Simulation summary

Task: estimate the RPBE + a Boltzmann size-effect model result for Au3Hf [No. 59] (orientation-averaged, single crystal, totally diffuse boundaries (p = 0), setting with a < b) (remark: not checked against measurements; its bulk resistivity comes from a calculation that missed its lab check).
Answer: thin-film resistivity at 295 K and 5 nm thickness 41.7 μΩ·cm, thin-film resistivity at 295 K and 10 nm thickness 33.5 μΩ·cm, thin-film resistivity at 295 K and 20 nm thickness 29.3 μΩ·cm and thin-film resistivity at 295 K and 50 nm thickness 26.9 μΩ·cm